Simulation summary

We ran GGA-PBEsol on the (100) surface of SrCuGaN (P4/nmm) (15.0 Å film) and found that its average DOS within approximately ±0.2 eV of the Fermi level is 0.327 states/eV per atom. When TaVIrCo2 (Cmmm) is calculated with LDA (remark: doubtful: it includes the strain energy of another functional's geometry), the E_mix (ref. Ta2IrCo2 and V2IrCo2, both P4/mbm) is 28.31 meV/atom. When Sr4Ca2Pt3Li3 (P1) is calculated with GGA-PBEsol, the average DOS within approximately ±0.4 eV of the Fermi level is 0.564 states/eV per atom and the E_mix (ref. Sr2PtLi and Ca2PtLi, both R3m) is 0.945 meV/atom. We ran GGA-PBEsol on CaAuSb (P63mc) and found that its lowest optical phonon frequency at Γ (imaginary shown as negative) is 52.38 1/cm. We ran HSE on Pd substituting for Al (next to 8 Al and 4 Ti) in TiAl2 (I41/amd) (12.5% Pd) and found that its average DOS within approximately ±0.4 eV of the Fermi level is 0.368 states/eV per atom. When gallium-site germanium in Heusler VFe2Ga (1/8 substitution) is calculated with HSE, the calculated largest gap near EF is 0.986 eV and the calculated ε(lowest unoccupied) − ε(highest occupied) is 0.000 eV. We ran GGA-PBEsol on Au2AgCuIn(11-20) surface (R3m) (7.4 Å slab) and found that its calculated Eg is 0.0 eV. We ran r²SCAN on a neutral calcium-on-zinc antisite (8-fold site) in Ca2Au3Zn6 (P31m) (periodic cell with 33 atoms) and found that its average DOS within approximately ±0.4 eV of the Fermi level is 0.384 states/eV per atom. When NaBa4CuC2O10 (I-42m) is calculated with GGA-PBEsol, the calculated ε(lowest unoccupied) − ε(highest occupied) is 1.202 eV. When CeAu4ZnGa (I-4m2) is calculated with PBEsol+SOC, the net spin moment is 0.1 μB/atom. We ran HSE on ScIr2Ga4 (R-3m) (remark: doubtful: it includes the strain energy of another functional's geometry) and found that its E_form is -0.7 eV per atom. We ran r²SCAN on Ag6Zn6Sn (C2/m) and found that its cell length a is 10.79 angstrom, its unit-cell edge length b is 8.857 angstrom and its lattice parameter c is 5.130 angstrom. We ran HISS on Mg3VRh4 (P4/mmm) and found that its average DOS within approximately ±0.2 eV of the Fermi level is 0.280 states/eV per atom, its spin polarization near the Fermi level is -5.44 % and its largest atomic spin magnetic moment is 1.604 μ_B. When Rb2TcBr2I4(001) surface (C2/m) (12.6 Å slab) is calculated with r²SCAN+SOC (remark: doubtful: it includes the strain energy of another functional's geometry), the surface energy γ is 0.1 J/m². When potassium-site barium (site 2 of 2) in K4Zr5O12 (P-3m1) (1/8 substitution) is calculated with GGA-PBEsol, the substitutional energy is -0.8 eV. We ran r²SCAN on the (100) surface of Pd3Ag4 (Immm) (7.0 Å film) and found that its workfunction is 4.5 eV. We ran optB88-vdW on a neutral tungsten vacancy in TaW2Mo (Fm-3m) (32-atom supercell, elemental reference states) (remark: doubtful: it includes the strain energy of another functional's geometry) and found that its formation energy is 3.2 eV. When Hf5MoFe4 (P4/mmm) is calculated with HSE (remark: doubtful: it includes the strain energy of another functional's geometry), the E_form is 0.1 eV per atom. We ran GGA-PBEsol on SmCuSb2 (P4/nmm) and found that its average DOS within approximately ±0.2 eV of the Fermi level is 2.402 states/eV per atom, its spin polarization near the Fermi level is 86.51 % and its largest atomic spin magnetic moment is 5.363 μ_B. We ran r²SCAN on the (110) surface of Cr5Al (P4/mmm) (8.1 Å film) (remark: doubtful) and found that its surface energy γ is 2.4 J/m². When HfTaGaC (P-3m1) is calculated with r²SCAN, the cell length a is 3.194 angstrom, the lattice parameter c is 13.71 angstrom, the volumetric mass density is 12.10 g/cm³, the mean distance to the closest neighbouring atom is 2.371 angstrom and the smallest interatomic separation is 2.194 angstrom. When Zr2Ru3NiSi2Ge (Amm2) is calculated with r²SCAN, the average DOS within approximately ±0.4 eV of the Fermi level is 0.568 states/eV per atom, the isotropic shear modulus μ (Hill approximation) is 71.73 GPa, the modulus of elasticity (Hill average) is 192.1 GPa, the Poisson's ratio (Voigt–Reuss–Hill average) is 0.339, the longitudinal wave velocity of the polycrystalline aggregate is 5.986 km s⁻¹ and the transverse elastic wave velocity in the polycrystal is 2.954 km s⁻¹. We ran optPBE-vdW on a neutral carbon vacancy in HfTa3C2 (P63/mmc) (48-atom supercell, elemental reference states) (remark: doubtful: it includes the strain energy of another functional's geometry) and found that its formation energy is 1.7 eV. When RuNi3Ge2 (Pmc21) is calculated with r²SCAN, the cell length a is 3.727 angstrom, the unit-cell edge length b is 7.128 angstrom, the lattice parameter c is 5.554 angstrom, the volumetric mass density is 9.507 g/cm³, the mean distance to the closest neighbouring atom is 2.359 angstrom and the mean Ge–neighbor distance (9 nearest neighbors) is 2.446 angstrom.